Computed values

Sn3Si3N8 in Pm, no. 6; DFT-PBEsol; calculated smallest direct gap: 1.434 eV
Mg3LuSc2N3O3 in C2/m; r²SCAN+D3(BJ); volume: 10.9 Å³ per atom
barium strontium magnesium telluride (BaSr2MgTe4) in P2/m, no. 10, ordering with P2/m symmetry, 46% of pairs unlike; DFT-PBEsol; volume: 35.3 Å³ per atom
NbMoCdC in P-3m1; r²SCAN+SOC; density of states within about 0.2 eV of the Fermi level: 0.565 states/eV per atom
titanium molybdenum silicide (Ti4MoSi3) in Cmmm, no. 65; DFT-r2SCAN; volume: 14.8 Å³ per atom
barium niobium tin oxide (Ba3Nb2SnO9) in P-3m1, no. 164, (10-10) plane strained biaxially by +2%; DFT (LDA); density of states within about 0.4 eV of the Fermi level: 0.294 states/eV per atom
potassium yttrium nickel chloride (KYNiCl6) in P312, no. 149; DFT-r2SCAN; largest spin moment on one atom: 1.604 μB
TiBr2Cl in Ama2; r²SCAN+rVV10; energy of formation: -1.76 eV per atom
intermetallic RePd6Au2 in C2/m, no. 12; DFT-r2SCAN; lattice constant a: 8.834 Å; lattice constant b: 3.961 Å; lattice constant c: 8.346 Å; density: 14.64 g/cm³; mean distance to the nearest neighbour: 2.723 Å; β of the conventional cell: 108.8 °
Ca5S4Se in C2/m, no. 12, strained +2.25% in shear between [001] and [010]; DFT-PBEsol; calculated band gap: 2.00 eV
CrPt5 in Cmmm; DFT-PBEsol; net moment: 0.41 μB per atom
Fe3Co2Ni7 in C2, +2% biaxial strain in the (001) plane; mBEEF; density of states within about 0.4 eV of the Fermi level: 0.539 states/eV per atom; spin polarisation near the Fermi level: -45.96 %; largest spin moment on one atom: 3.081 μB
tungsten carbide (W4C3) in R-3m, no. 166; MACE-MPA-0 (machine-learned potential); energy of formation: 0.11 eV per atom
Ag2HfSSe2 in C2/m, no. 12; DFT-r2SCAN; energy of formation: -0.83 eV per atom
intermetallic Ta7Ir in Im-3m, no. 229; DFT-HSE06; calculated band gap: 0.00 eV
VTi2C2 in P63/mmc; DFT (LDA) (remark: doubtful: it includes the strain energy of another functional's geometry); energy of formation: -0.66 eV per atom
SrCuTeF in P4/nmm, no. 129; mBEEF; calculated smallest direct gap: 1.732 eV
scandium cobalt gallium germanide (Sc2CoGaGe) in C2/m, no. 12, uniaxial [100] strain of -1.5%; DFT-PBEsol; density of states within about 0.2 eV of the Fermi level: 0.673 states/eV per atom; energy relative to the unstrained cell: 1.681 meV/atom; uniaxial stress, positive in tension: -2.204 GPa
tantalum chromium aluminum carbide (Ta3CrAl2C2) in P3m1, no. 156, (0001) plane strained biaxially by +3%; DFT-PBEsol; density of states within about 0.2 eV of the Fermi level: 0.448 states/eV per atom; energy relative to the unstrained cell: 25.08 meV/atom; mean in-plane stress, positive in tension: 9.114 GPa
titanium aluminum oxide (TiAlO3) in Pnma, no. 62; vdW-DF2; net moment: 0.20 μB per atom
AlB4N5 in Imm2, no. 44; DFT-r2SCAN (remark: doubtful); mean electron mass: 0.40 electron masses
intermetallic Zn2GaIn in Pmma, no. 51; DFT-HSE06; calculated band gap: 0.00 eV
scandium titanium tin nitride (Sc3TiSn2N2) in P3m1, no. 156, (0001) plane strained biaxially by +1.6%; DFT-HSE06; calculated band gap: 0.00 eV
InGa2NAsP in Pm, Pm order with 56% unlike pairs; DFT-PBEsol; energy relative to the Pm order with 67% unlike pairs: -0.933 meV/atom
intermetallic Fe2Au6Cu in C2/m, no. 12; r²SCAN+SOC; calculated band gap: 0.00 eV
TaSi4C5 in P3m1, no. 156; SCAN; density of states within about 0.2 eV of the Fermi level: 0.261 states/eV per atom
hafnium rhodium copper silicide (HfRh4Cu2Si) in P4/mmm, no. 123; DFT-HSE06; elastic constant C33: 281.0 GPa; elastic constant C44: 107.4 GPa; Poisson's ratio (Hill average): 0.333; longitudinal speed of sound in a polycrystal: 5.386 km/s; transverse speed of sound in a polycrystal: 2.696 km/s; elastic Debye temperature: 377.4 K
tin titanium oxide (SnTiO3) in R-3c, no. 167; LAK; onset of strong absorption (10 per μm): 2.566 eV; reflectance at 589 nm: 27.92 %; refractive index at 589 nm: 3.238; extinction coefficient at 589 nm: 0.086; refractive index at 193 nm: 2.086; extinction coefficient at 193 nm: 2.212
iron silicide (Fe5Si) in P-3m1, no. 164; mBEEF; calculated band gap: 0.00 eV
intermetallic LaPt2Zn2 in I4/mmm, no. 139; DFT (LDA) (remark: doubtful: it includes the strain energy of another functional's geometry); energy of formation: -0.76 eV per atom
intermetallic YbMn2Pb2 in I4/mmm, no. 139; DFT-HSE06 (remark: not the ground state; 4f moments left out); density of states within about 0.2 eV of the Fermi level: 0.284 states/eV per atom; spin polarisation near the Fermi level: -7.83 %; largest spin moment on one atom: 4.128 μB
InAl4PSb4 in I-4, no. 82, under 0.5 GPa; DFT-r2SCAN; volume: 28.1 Å³ per atom